* elementary step SiH3CH2CHCH2* → CH2CHCH2* + SiH3* on Si-terminated IrSi(011) (b < a < c setting): harmonic transition-state theory on r2SCAN+rVV10//rev-vdW-DF2 (remark: the same calculation in rev-vdW-DF2 missed its lab check on barriers; a pose with a barely broken bond is lower; it probably has a faster way to split) log10 of the forward rate constant in s⁻¹ (200 °C) -0.4, log10 of the forward rate constant in s⁻¹ (300 °C) 1.9, log10 of the forward rate constant in s⁻¹ (400 °C) 3.5
* the reaction cyclo[C(CH2CH3)(SiH2)CHCHCHCH]* → cyclo[C(CH2CH3)(SiH)CHCHCHCH]* + H* on Ni-terminated δ-Ni2Si(100) (axes b < a < c): harmonic transition-state theory on RPBE//rev-vdW-DF2 log10 of the forward rate constant in s⁻¹ (200 °C) 12.2, log10 of the forward rate constant in s⁻¹ (300 °C) 12.4, log10 of the forward rate constant in s⁻¹ (400 °C) 12.6, log10 of the backward rate constant in s⁻¹ (300 °C, per site at unit coverages) 11.6
* SiBrCl2* → SiBrCl* + Cl* on Si-terminated TiSi(210) (b < c < a): harmonic transition-state theory on RPBE//rev-vdW-DF2 log10 of the forward rate constant in s⁻¹ (200 °C) 11.4, log10 of the forward rate constant in s⁻¹ (300 °C) 11.6, log10 of the forward rate constant in s⁻¹ (400 °C) 11.8, log10 of the backward rate constant in s⁻¹ (300 °C, per site at unit coverages) 10.7
* dissociation of adsorbed Al(CH3)Cl2 into adsorbed Al(CH3)Cl and Cl on Cu(111): harmonic transition-state theory on rev-vdW-DF2 (remark: this method missed its lab check on barriers) log10 of the forward rate constant in s⁻¹ (200 °C) 10.2, log10 of the forward rate constant in s⁻¹ (300 °C) 10.7, log10 of the forward rate constant in s⁻¹ (400 °C) 11.0, log10 of the backward rate constant in s⁻¹ (300 °C, per site at unit coverages) 12.0, log10 of the reaction probability per collision from the gas (300 °C) 0.0
* reaction H2* → 2 H* on Al-terminated θ-CuAl2(001) precovered with 2.7 (Cp) per nm², slab cell with a surface area of 1.83 nm²: harmonic transition-state theory on r2SCAN+rVV10//rev-vdW-DF2 (remark: the same calculation in rev-vdW-DF2 missed its lab check on clean surfaces' barriers) log10 of the forward rate constant in s⁻¹ (200 °C) 2.2, log10 of the forward rate constant in s⁻¹ (300 °C) 3.6, log10 of the forward rate constant in s⁻¹ (400 °C) 4.6, log10 of the backward rate constant in s⁻¹ (300 °C, per site at unit coverages) 3.8, log10 of the reaction probability per collision from the gas (300 °C, if the layer doesn't block it) -8.8
* decomposition of adsorbed CHOH to adsorbed CH and adsorbed OH on Si/Ti-terminated Ti5Si3(0001): harmonic transition-state theory on optB88-vdW//rev-vdW-DF2 (remark: the same calculation in rev-vdW-DF2 missed its lab check on barriers; the program warned about an electronic state) log10 of the forward rate constant in s⁻¹ (200 °C) 12.6, log10 of the forward rate constant in s⁻¹ (300 °C) 12.7, log10 of the forward rate constant in s⁻¹ (400 °C) 12.8, log10 of the backward rate constant in s⁻¹ (300 °C, per site at unit coverages) -9.5
* dissociation of adsorbed Ru(PF3)4 into adsorbed Ru(PF3)3 and PF3 on the Al-terminated RuAl(100) surface: harmonic transition-state theory on r2SCAN+rVV10//rev-vdW-DF2 (remark: the same calculation in rev-vdW-DF2 missed its lab check on barriers) log10 of the forward rate constant in s⁻¹ (200 °C) 0.1, log10 of the forward rate constant in s⁻¹ (300 °C) 2.4, log10 of the forward rate constant in s⁻¹ (400 °C) 4.1
* dissociation of adsorbed CH3O into adsorbed HCHO and H on Co(0001): harmonic transition-state theory on RPBE//rev-vdW-DF2 log10 of the forward rate constant in s⁻¹ (200 °C) 3.1, log10 of the forward rate constant in s⁻¹ (300 °C) 4.8, log10 of the forward rate constant in s⁻¹ (400 °C) 6.0, log10 of the backward rate constant in s⁻¹ (300 °C, per site at unit coverages) 8.7
* *SiBr2CH3 → *SiBrCH3 + *Br on t-WSi2(112) (tetragonal phase, Si-terminated): harmonic transition-state theory on r2SCAN+rVV10//rev-vdW-DF2 (remark: the same calculation in rev-vdW-DF2 missed its lab check on barriers; no saddle, as the path falls straight to the products) log10 of the forward rate constant in s⁻¹ (200 °C) 8.3, log10 of the forward rate constant in s⁻¹ (300 °C) 9.0, log10 of the forward rate constant in s⁻¹ (400 °C) 9.5, log10 of the backward rate constant in s⁻¹ (300 °C, per site at unit coverages) 4.5
* *SiHCl2 → *SiHCl + *Cl on t-MoSi2(112) (tetragonal phase, Si-terminated): harmonic transition-state theory on r2SCAN+rVV10//rev-vdW-DF2 (remark: the same calculation in rev-vdW-DF2 missed its lab check on barriers; no saddle, as the path falls straight to the products) log10 of the forward rate constant in s⁻¹ (200 °C) 10.3, log10 of the forward rate constant in s⁻¹ (300 °C) 10.7, log10 of the forward rate constant in s⁻¹ (400 °C) 11.0, log10 of the backward rate constant in s⁻¹ (300 °C, per site at unit coverages) 6.8
* elementary step MoI2* → MoI* + I* on N-covered Mo(110) with 10.7 preadsorbed N atoms per nm², slab cell with a surface area of 1.12 nm²: harmonic transition-state theory on RPBE//rev-vdW-DF2 (remark: the surface itself rearranges; the layer has a lower arrangement that the search missed; the barrier may be too high, as the path starts above the reactants' lowest state; the layer rearranges into a higher form than its reference, and a lower one may exist) log10 of the forward rate constant in s⁻¹ (200 °C) -11.0, log10 of the forward rate constant in s⁻¹ (300 °C) -6.9, log10 of the forward rate constant in s⁻¹ (400 °C) -4.1
* the reaction CCCCC* → CCC* + C2* on Rh(211): harmonic transition-state theory on optB88-vdW//rev-vdW-DF2 (remark: the same calculation in rev-vdW-DF2 missed its lab check on barriers) log10 of the forward rate constant in s⁻¹ (200 °C) 4.7, log10 of the forward rate constant in s⁻¹ (300 °C) 6.3, log10 of the forward rate constant in s⁻¹ (400 °C) 7.4, log10 of the backward rate constant in s⁻¹ (300 °C, per site at unit coverages) -0.9
* the reaction CH2C(CH2)O* → CH2C(CH)O* + H* on Pt(111): harmonic transition-state theory on rev-vdW-DF2 (remark: this method missed its lab check on barriers) log10 of the forward rate constant in s⁻¹ (200 °C) 4.5, log10 of the forward rate constant in s⁻¹ (300 °C) 6.1, log10 of the forward rate constant in s⁻¹ (400 °C) 7.2, log10 of the backward rate constant in s⁻¹ (300 °C, per site at unit coverages) 7.0
* the reaction OSiO* → SiO* + O* on Si-terminated NiSi2(111): harmonic transition-state theory on rev-vdW-DF2 (remark: this method missed its lab check on barriers) log10 of the forward rate constant in s⁻¹ (200 °C) -6.0, log10 of the forward rate constant in s⁻¹ (300 °C) -2.5, log10 of the forward rate constant in s⁻¹ (400 °C) -0.1, log10 of the backward rate constant in s⁻¹ (300 °C, per site at unit coverages) 8.3
* elementary step SiCl2F2* + * → SiCl2F* + F* on NbSi2(10-12) with Si termination: harmonic transition-state theory on optB88-vdW//rev-vdW-DF2 (remark: the same calculation in rev-vdW-DF2 missed its lab check on barriers) log10 of the forward rate constant in s⁻¹ (200 °C) 2.7, log10 of the forward rate constant in s⁻¹ (300 °C) 4.3, log10 of the forward rate constant in s⁻¹ (400 °C) 5.5, log10 of the backward rate constant in s⁻¹ (300 °C, per site at unit coverages) 1.2, log10 of the reaction probability per collision from the gas (300 °C) -8.4
* decomposition of adsorbed NH2NH to adsorbed NH2 and adsorbed NH on N/Ti-terminated TiN(100): harmonic transition-state theory on optB88-vdW//rev-vdW-DF2 (remark: the same calculation in rev-vdW-DF2 missed its lab check on barriers) log10 of the forward rate constant in s⁻¹ (200 °C) 5.8, log10 of the forward rate constant in s⁻¹ (300 °C) 7.2, log10 of the forward rate constant in s⁻¹ (400 °C) 8.2, log10 of the backward rate constant in s⁻¹ (300 °C, per site at unit coverages) -1.9
* reaction SiF* → F* + Si* on Si-terminated C54-TiSi2(111) precovered with 8.8 Si per nm², slab cell with a surface area of 1.36 nm²: harmonic transition-state theory on optB88-vdW//rev-vdW-DF2 (remark: the same calculation in rev-vdW-DF2 missed its lab check on clean surfaces' barriers) log10 of the forward rate constant in s⁻¹ (200 °C) 2.2, log10 of the forward rate constant in s⁻¹ (300 °C) 4.1, log10 of the forward rate constant in s⁻¹ (400 °C) 5.4, log10 of the backward rate constant in s⁻¹ (300 °C, per site at unit coverages) 5.0
* dissociation of adsorbed CH3NC into adsorbed CH2NC and H on Ni(111): harmonic transition-state theory on r2SCAN+rVV10//rev-vdW-DF2 (remark: the same calculation in rev-vdW-DF2 missed its lab check on barriers) log10 of the forward rate constant in s⁻¹ (200 °C) 1.3, log10 of the forward rate constant in s⁻¹ (300 °C) 3.0, log10 of the forward rate constant in s⁻¹ (400 °C) 4.2, log10 of the backward rate constant in s⁻¹ (300 °C, per site at unit coverages) 6.7
* reaction CH* → C* + H* on Al/Sc-terminated Al3Sc(111) precovered with 14.6 N per nm², slab cell with a surface area of 1.16 nm²: harmonic transition-state theory on r2SCAN+rVV10//rev-vdW-DF2 (remark: the same calculation in rev-vdW-DF2 missed its lab check on clean surfaces' barriers; the surface itself rearranges; the layer rearranges into a lower form than its reference; the layer has a lower arrangement that the search missed; the barrier may be too high, as the path starts above the reactants' lowest state; counts from the reactant's rearranged layer; may include a further rebuilding of the surface) log10 of the forward rate constant in s⁻¹ (200 °C) -6.3, log10 of the forward rate constant in s⁻¹ (300 °C) -2.8, log10 of the forward rate constant in s⁻¹ (400 °C) -0.4
* scission of surface-bound CCHC into surface-bound CHC and a carbon adatom on Ru(10-11): harmonic transition-state theory on RPBE//rev-vdW-DF2 log10 of the forward rate constant in s⁻¹ (200 °C) 10.0, log10 of the forward rate constant in s⁻¹ (300 °C) 10.5, log10 of the forward rate constant in s⁻¹ (400 °C) 10.9, log10 of the backward rate constant in s⁻¹ (300 °C, per site at unit coverages) 3.3
* surface reaction Al(C2H5)F2(a) → AlF2(a) + C2H5(a) over Al-terminated TiAl(110) (γ phase): harmonic transition-state theory on rev-vdW-DF2 (remark: this method missed its lab check on barriers; no saddle was found on the path) log10 of the forward rate constant in s⁻¹ (200 °C) 7.6, log10 of the forward rate constant in s⁻¹ (300 °C) 8.7, log10 of the forward rate constant in s⁻¹ (400 °C) 9.5, log10 of the backward rate constant in s⁻¹ (300 °C, per site at unit coverages) 12.6, log10 of the reaction probability per collision from the gas (300 °C) 0.0
* reaction SiC* → C* + Si* on Ru/Si-terminated CsCl-type RuSi(110): harmonic transition-state theory on optB88-vdW//rev-vdW-DF2 (remark: the same calculation in rev-vdW-DF2 missed its lab check on barriers) log10 of the forward rate constant in s⁻¹ (200 °C) 5.8, log10 of the forward rate constant in s⁻¹ (300 °C) 7.0, log10 of the forward rate constant in s⁻¹ (400 °C) 7.9, log10 of the backward rate constant in s⁻¹ (300 °C, per site at unit coverages) 9.6
* dissociation of adsorbed CHCHCHC to adsorbed CHCHC and CH on Si-terminated HfSi(210) (lattice constants b < c < a): harmonic transition-state theory on optB88-vdW//rev-vdW-DF2 (remark: the same calculation in rev-vdW-DF2 missed its lab check on barriers) log10 of the forward rate constant in s⁻¹ (200 °C) 0.1, log10 of the forward rate constant in s⁻¹ (300 °C) 2.4, log10 of the forward rate constant in s⁻¹ (400 °C) 4.0, log10 of the backward rate constant in s⁻¹ (300 °C, per site at unit coverages) 3.3
* SiCH3* + H* -> CH4* + Si* step on the Ir(111) slab: harmonic transition-state theory on r2SCAN+rVV10//rev-vdW-DF2 (remark: the same calculation in rev-vdW-DF2 missed its lab check on barriers) log10 of the forward rate constant in s⁻¹ (200 °C, per site at unit coverages) -11.4, log10 of the forward rate constant in s⁻¹ (300 °C, per site at unit coverages) -7.1, log10 of the forward rate constant in s⁻¹ (400 °C, per site at unit coverages) -4.1, log10 of the backward rate constant in s⁻¹ (300 °C, per site at unit coverages) 0.7
* the reaction Hacac* → acac* + H* on Si-terminated CoSi2(111), Hacac: acetylacetone (enol), acac: acetylacetonate: harmonic transition-state theory on r2SCAN+rVV10//rev-vdW-DF2 (remark: the same calculation in rev-vdW-DF2 missed its lab check on barriers) log10 of the forward rate constant in s⁻¹ (200 °C) 8.8, log10 of the forward rate constant in s⁻¹ (300 °C) 9.9, log10 of the forward rate constant in s⁻¹ (400 °C) 10.6, log10 of the backward rate constant in s⁻¹ (300 °C, per site at unit coverages) 2.6, log10 of the reaction probability per collision from the gas (300 °C) -0.1
* the reaction CHC* + O* → C2* + OH* on W(110): harmonic transition-state theory on r2SCAN+rVV10//rev-vdW-DF2 (remark: the same calculation in rev-vdW-DF2 missed its lab check on barriers) log10 of the forward rate constant in s⁻¹ (200 °C, per site at unit coverages) -6.2, log10 of the forward rate constant in s⁻¹ (300 °C, per site at unit coverages) -2.8, log10 of the forward rate constant in s⁻¹ (400 °C, per site at unit coverages) -0.4, log10 of the backward rate constant in s⁻¹ (300 °C, per site at unit coverages) 7.1
* decomposition SiOH* ⟶ OH* + Si* over Si-terminated Mo3Si(110): harmonic transition-state theory on r2SCAN+rVV10//rev-vdW-DF2 (remark: the same calculation in rev-vdW-DF2 missed its lab check on barriers) log10 of the forward rate constant in s⁻¹ (200 °C) 6.7, log10 of the forward rate constant in s⁻¹ (300 °C) 7.7, log10 of the forward rate constant in s⁻¹ (400 °C) 8.4, log10 of the backward rate constant in s⁻¹ (300 °C, per site at unit coverages) 7.7
* reaction TaCp2* → Ta(cyclo[CCHCHCHCH])(Cp)* + H* on Si-terminated TaSi2(10-12): harmonic transition-state theory on RPBE//rev-vdW-DF2 (remark: the surface itself rearranges) log10 of the forward rate constant in s⁻¹ (200 °C) 7.6, log10 of the forward rate constant in s⁻¹ (300 °C) 8.5, log10 of the forward rate constant in s⁻¹ (400 °C) 9.1, log10 of the backward rate constant in s⁻¹ (300 °C, per site at unit coverages) 1.4
* Langmuir–Hinshelwood step AlCl(a) + H(a) → Al(a) + HCl(a) on the Al-terminated (110) face of Al3Ta: harmonic transition-state theory on optB88-vdW//rev-vdW-DF2 (remark: the same calculation in rev-vdW-DF2 missed its lab check on barriers; probably too high; only an estimate, as no saddle converged) log10 of the forward rate constant in s⁻¹ (200 °C, per site at unit coverages) 1.8, log10 of the forward rate constant in s⁻¹ (300 °C, per site at unit coverages) 4.1, log10 of the forward rate constant in s⁻¹ (400 °C, per site at unit coverages) 5.8, log10 of the backward rate constant in s⁻¹ (300 °C, per site at unit coverages) 12.3
* reaction Ni(CH2CHCH2)(Cp)* → Ni(CH2CHCH2)* + (Cp)* on Ni/Si-terminated NiSi(111) precovered with 13.0 Si per nm², slab cell with a surface area of 1.16 nm²: harmonic transition-state theory on optB88-vdW//rev-vdW-DF2 (remark: the same calculation in rev-vdW-DF2 missed its lab check on clean surfaces' barriers; DFT didn't follow the whole path) log10 of the forward rate constant in s⁻¹ (200 °C) 6.3, log10 of the forward rate constant in s⁻¹ (300 °C) 7.6, log10 of the forward rate constant in s⁻¹ (400 °C) 8.5, log10 of the backward rate constant in s⁻¹ (300 °C, per site at unit coverages) -9.6, log10 of the reaction probability per collision from the gas (300 °C) -4.2
* reaction Sc(acac)2* → Sc(acac)* + acac* on Sc/Si-terminated ScSi(010) (axes c < a < b), acac: acetylacetonate: harmonic transition-state theory on rev-vdW-DF2 (remark: this method missed its lab check on barriers; the program warned about an electronic state; only an estimate, as no saddle converged) log10 of the forward rate constant in s⁻¹ (200 °C) -8.3, log10 of the forward rate constant in s⁻¹ (300 °C) -4.6, log10 of the forward rate constant in s⁻¹ (400 °C) -2.0, log10 of the backward rate constant in s⁻¹ (300 °C, per site at unit coverages) 11.1
* the reaction Al(CH3)I* → AlI* + CH3* on Al-terminated Al3Ti(110): harmonic transition-state theory on r2SCAN+rVV10//rev-vdW-DF2 (remark: the same calculation in rev-vdW-DF2 missed its lab check on barriers) log10 of the forward rate constant in s⁻¹ (200 °C) 7.4, log10 of the forward rate constant in s⁻¹ (300 °C) 8.3, log10 of the forward rate constant in s⁻¹ (400 °C) 8.9, log10 of the backward rate constant in s⁻¹ (300 °C, per site at unit coverages) 12.6